Calculated properties

When the (100) surface plane of CuGeB6 (Cmce) is calculated with DFT-r2SCAN (remark: may be polar), the surface energy is 2.0 J/m². We ran DFT-r2SCAN on the (110) surface plane of Ca2Al2O5 (Ima2) (remark: may be polar) and found that its surface energy is 2.3 J/m². When the (0001) surface of La5Nd3O12 (P3m1) is calculated with DFT-r2SCAN, the surface energy is 0.9 J/m². We ran DFT-r2SCAN on the (001) surface plane of Co5BeGa4 (P4/mmm) and found that its surface energy is 2.3 J/m². When the (010) surface plane of CsBa2AgHg2Te2Se2F2 (Cm) is calculated with DFT-r2SCAN, the surface energy is 0.2 J/m². When the (0001) surface plane of In2Sn4Te (P-3m1) is calculated with DFT-r2SCAN, the surface energy is 0.1 J/m². We ran r²SCAN+rVV10 on the (001) surface of Cs3Sr2Ta3O10 (I4/m) and found that its surface energy is 0.1 J/m². When the (001) surface plane of famatinite In0.25Ga0.75As is calculated with r²SCAN+rVV10, the surface energy is 1.0 J/m². We ran r²SCAN+rVV10 on the (001) surface plane of K2YBiTe4 (P2/m) and found that its surface energy is 0.5 J/m². When the (311) surface plane of Mg15BeO16 (F-43m) is calculated with DFT-r2SCAN (remark: perhaps lowered by a distortion), the surface energy is 0.8 J/m². When the (001) surface plane of W2SiB2 (Pmmn) is calculated with DFT-r2SCAN, the surface energy is 1.2 J/m². We ran DFT-r2SCAN on the (11-20) surface of Sr3LuInO6 (R-3c) and found that its surface energy is 0.9 J/m². We ran DFT-r2SCAN on the (111) surface plane of orthorhombic perovskite ScVO3 (remark: may be polar) and found that its surface energy is 1.6 J/m². When the (310) surface plane of SnO2 (Pbca) is calculated with DFT-r2SCAN, the surface energy is 1.4 J/m². When the (10-3) surface of CaGe (P21/c) is calculated with DFT-r2SCAN, the surface energy is 0.7 J/m². We ran r²SCAN+rVV10 on the (001) surface plane of In2SiSe4 (I222) and found that its surface energy is 0.2 J/m². When the (001) surface plane of LuGeSe3 (P21/c) is calculated with r²SCAN+rVV10, the surface energy is 0.5 J/m². When the (11-20) surface plane of InSbSe (P3m1) is calculated with r²SCAN+rVV10, the surface energy is 0.8 J/m². When the (10-12) surface of AuRhS2 (P63/mmc) is calculated with r²SCAN+rVV10, the surface energy is 1.0 J/m². When the (100) surface plane of Ba3Fe2Ta6O21 (C2/c) is calculated with r²SCAN+U, the surface energy is 1.0 J/m². When the (10-14) surface of Sc15VFeRu8Pt7 (R3m) is calculated with DFT-r2SCAN, the surface energy is 1.9 J/m². We ran r²SCAN+rVV10 on the (101) surface plane of La3Zn3As3N2 (P21/m) and found that its surface energy is 0.7 J/m². When the (101) surface plane of BaHf15O31 (P1) is calculated with DFT-r2SCAN, the surface energy is 1.2 J/m². When the (21-30) surface plane of Ba6CuSb2 (P-62m) is calculated with DFT-r2SCAN (remark: perhaps lowered by a distortion), the surface energy is 0.3 J/m². When the (210) surface of Be2Si2SbAs3 (C2) is calculated with DFT-r2SCAN, the surface energy is 0.9 J/m². When the (0001) surface plane of MoTeSe (P63mc) is calculated with r²SCAN+rVV10, the surface energy is 0.2 J/m². When the (111) surface of Zn4Be16Se19 (I-4) is calculated with r²SCAN+rVV10, the surface energy is 0.9 J/m². When the (01-12) surface plane of Ac4O5Te (P-3m1) is calculated with DFT-r2SCAN, the surface energy is 0.5 J/m². We ran DFT-r2SCAN on the (0001) surface plane of KErS2 (R-3m) and found that its surface energy is 0.6 J/m². When the (110) surface of VO[BO2(OH)2] (P-1) is calculated with r²SCAN+U+rVV10 (remark: perhaps lowered by a distortion), the surface energy is 0.4 J/m². When the (100) surface plane of NaLiS (Pnma) is calculated with DFT-r2SCAN, the surface energy is 0.5 J/m². We ran DFT-r2SCAN on the (02-21) surface of AcWN3 (R3c) (remark: may be polar) and found that its surface energy is 1.6 J/m².